Calculated properties

Calculations on ZnTiCl6 in Fm-3m, cubic with TASK (remark: doubtful) yield an electron effective mass m* of 2.52 m0.
Calculations on TaPdCuIn in F-43m, cubic with M06-SX yield a near-Fermi-level density of states (DOS, window half-width ≈ 0.2 eV) of 0.341 states/eV per atom and a Fermi-surface average of vF of 6.525 10⁵ m/s.
With MACE-MPA-0 (machine-learned potential), we obtain for Li4CdN2 in C2/m (-1.2% biaxial strain in the (0001) plane) a mean atomic volume of 11 Å³/atom.
With r2SCAN+D4, we obtain for ZnAs2Te in R3m (-0.5% biaxial strain in the (0001) plane) (remark: doubtful) an electron effective mass m* of 0.22 m0.
Calculations on Rh3ReAs4 in Pm, monoclinic with DFT-r2SCAN yield a bulk modulus B of 178 GPa.
Calculations on SrAgSn in P-6m2, hexagonal with DFT-r2SCAN yield a formation enthalpy of -0.6 eV per atom.
With HSE06+D3(BJ), we obtain for SbSe2 in P-3m1, trigonal (remark: doubtful: it includes the strain energy of another functional's geometry) an E − E(C2/m) of 84.78 meV per atom.
With DFT-HSE06, we obtain for BaCaSnBiO6 in F-43m, cubic (at 9 gigapascals) a calculated band gap of 0.0 eV.